Computed values

Ir(MeCp)(chd) adsorbed on Ir(211) precovered with 5.5 H per nm², 1.82 nm² cell, chd: 1,3-cyclohexadiene by RPBE//rev-vdW-DF2 (remark: the same calculation in rev-vdW-DF2 missed its lab check on clean surfaces; an adsorbate's ring lies on the surface, and has nearly left its metal; an adsorbed state may be short-lived) => coverage-induced change in adsorption energy from the clean surface (positive if weaker) 1.55 eV
uncovered (110) face of tantalum, C atom (in C2H5; bonded to 2 H and C, and to 3 Ta of the surface) of reacted GaEt3 (split into C2H5Ga (on Ta), C2H5 (on Ta), C2H4 (on Ta) and H (on Ta)), coverage = 0.81/nm2 by PBEsol ΔSCF on r2SCAN+rVV10 geometries (remark: not checked against measurements; other products may be lower) => core-level C 1s binding-energy shift (relative to C bonded to 2 H, C and Ga in gaseous GaEt3, after adding the adsorbate-free surface's work function) 0.10 eV
HfO2(-111) (monoclinic, clean surface), surface O atom (bonded to 2 Hf, and to Si of the adsorbate; level with the adsorbate-free surface's top heavy atom) beside intact adsorbed SiH3(NiPr2), coverage = 0.76/nm2 by HSE06 ΔSCF on r2SCAN+rVV10 geometries (remark: its lab check passed, but had no case like this; at best metastable, as a reacted form is lower) => O 1s BE (vs. E_vac of the adsorbate-free surface, one-point calibration to experiment) 535.17 eV, oxygen 1s core-electron binding energy shift (ΔCEBE) from the same level in the substrate -0.32 eV
the reaction N2O* → NO* + N* on Ru(0001) precovered with 5.9 CH3 per nm², 1.02 nm² cell by rev-vdW-DF2 (remark: this method missed its lab check on clean surfaces' barriers) => activation energy from the adsorbed reactant 0.22 eV, reverse activation barrier from the separately adsorbed products 2.28 eV, transition-state energy relative to the gas-phase reactant -0.91 eV, difference in gas-referenced transition-state energy between the covered and clean surfaces (covered − clean) 0.27 eV
C on Si's site with added F near the interface of nitrided SiO2 on the polar faces of 4H-SiC, 0.7 Å into 4H-SiC from interface 1, Si face (0001) of 4H-SiC against nitrided SiO2 by TASK (remark: one site in one model; one charge is only metastable; the same calculation in HSE06 missed its lab check) => +3/+1 trap level above the valence band edge of 4H-SiC -0.84 eV, +2/+1 trap level above the valence band edge of 4H-SiC -2.88 eV
ordered Hf0.5Zr0.5O2 [Pc], defect pair of scandium on the hafnium site and carbon on the oxygen site, polar orthorhombic phase, Hf and Zr in alternate (001) planes, charge +2, spin 1/2, on the O site with 1 Hf and 2 Zr at a mean 2.11 Å, about C1 symmetry, nucleus: Zr with 6 O at 2.02 to 2.35 Å and 1 C at 2.22 Å, 2.22 Å from the atom with the most spin by HSE06 hybrid DFT (remark: the isotropic part is numerically unsure by about 3 MHz; the isotropic part lacks core polarization) => ⁹¹Zr Fermi contact term A_iso -0.50 MHz
amorphous ternary oxide containing indium and gallium in a mole ratio of 2 to 1, In atom (bonded to 5 O; 3.01 Å from the defect) at interstitial H (charge +1; as a hydroxyl; nearest metals In at 2.5 Å, In at 2.6 Å, In at 2.8 Å, Ga at 2.9 Å and In at 3.0 Å) by r2SCAN meta-GGA (remark: such values missed their lab check, which had only other elements; a learned potential made the glass; includes a lasting rearrangement of the glass) => quadrupole coupling constant C_Q of ¹¹⁵In -144 MHz, electric field gradient asymmetry parameter 0.86
monoclinic zirconium dioxide [P21/c], magnesium on the zirconium site, overall spin moment 0 μB when the defect charge is 0, 1 μB when it is -1 by DD-r2SCAN (remark: one charge is never the lowest (negative U)) => mass-weighted lattice relaxation ΔQ between the 0 and -1 charge states 5.26 amu^½ Å, maximum atomic displacement between charge states 0 and -1 0.82 Å
zinc-blende ZnS [F-43m], interstitial Mo by HSE06 hybrid DFT (remark: a lower state may be missing; this method missed its lab check on levels) => emission FWHM at 300 K for hole capture in charge state +1 0.33 eV
zinc-blende GaAs [F-43m], Sn on As's site, charge 0, spin 1/2, about C1 symmetry, nucleus: Sn with 4 Ga at 2.54 to 2.65 Å, part of the defect and with the most spin by HSE06 hybrid DFT (remark: probably depends on the cell's size; sensitive to the k-mesh; rough, as it's sensitive to the k-mesh; the isotropic part lacks core polarization) => smallest-magnitude ¹¹⁹Sn A-tensor principal component -294 MHz, principal ¹¹⁹Sn hyperfine coupling constant of intermediate magnitude 422 MHz, principal ¹¹⁹Sn hyperfine coupling constant of largest magnitude 427 MHz
Si(001)-(2×1):H surface, apart from the reacting sites, reaction SiH2Cl* + H* → SiH2* + HCl(g) (elimination from an adsorbed fragment; the group's Cl leaves with the other site's H, and its Si atom bonds to that site) at neighbouring atoms of two dimers in one row (Si-SiH2Cl and Si-H), 2.36 nm² surface cell by RPBE//r2SCAN+rVV10 (remark: not checked against measurements) => energy barrier from a local minimum to a saddle point, largest along the path 2.76 eV
bare α-Al2O3(1-102), C atom (bonded to 3 H and C; one of 2 alike) of intact adsorbed acetylacetone (enol), coverage 0.82 per nm² by PBEsol ΔSCF on r2SCAN+rVV10 geometries (remark: at best metastable, as a reacted form is lower) => C 1s BE (vs. E_vac of the adsorbate-free surface, one-point calibration to experiment) 291.26 eV